DFT results

- Rh [Fm3̄m], randomly distributed Sn_Rh substitutional defects, 12.0 defects per 100 lattice sites, static lattice, directionally averaged: LDA + Kubo-Greenwood on PBEsol geometries residual resistivity ρ0 44.0 uOhm cm, ratio of residual resistivity ρ0 to defect content 3.7 μΩ cm per % of sites
- Mo [Im3̄m], randomly distributed S_Mo substitutional defects, 3.0 defects per 100 lattice sites, static lattice, directionally averaged: LDA + Kubo-Greenwood on PBEsol geometries residual resistivity ρ0 26.6 uOhm cm, ratio of residual resistivity ρ0 to defect content 8.9 μΩ cm per % of sites
- AlNi [Pm3̄m], randomly distributed W_Al substitutional defects, Al-site fraction 12%, overall site fraction 6.1/100, no phonons, direction-averaged: PBEsol + Kubo-Greenwood residual resistivity ρ0 86.1 uOhm cm, ratio of residual resistivity ρ0 to defect content 14 μΩ cm per % of sites
- NiSi [Pnma], randomly placed Al atoms on Si sites, 12.0 per 100 lattice sites, or 24% of the Si sites, atoms at rest, averaged over directions: LDA + Kubo-Greenwood on PBEsol geometries (remark: over 15% unsure, as the sampled cells differ; the extrapolation to zero broadening is over 20% unsure; a cell changed shape, which a film might not allow) residual resistivity ρ0 20.2 uOhm cm, ratio of residual resistivity ρ0 to defect content 1.7 μΩ cm per % of sites
- Ru [P6₃/mmc], randomly distributed Hf_Ru substitutional defects, 12.0 defects per 100 lattice sites, static lattice, directionally averaged: LDA + Kubo-Greenwood on PBEsol geometries residual resistivity ρ0 53.1 uOhm cm, ratio of residual resistivity ρ0 to defect content 4.4 μΩ cm per % of sites
- W [Im3̄m], randomly distributed Mo_W substitutional defects, 12.0 defects per 100 lattice sites, static lattice, directionally averaged: PBEsol + Kubo-Greenwood (remark: the extrapolation to zero broadening is over 20% unsure; may be somewhat high, as the method gives the perfect crystal a resistivity too; spin-orbit coupling, which is left out, would probably raise it) residual resistivity ρ0 0.81 uOhm cm, ratio of residual resistivity ρ0 to defect content 0.068 μΩ cm per % of sites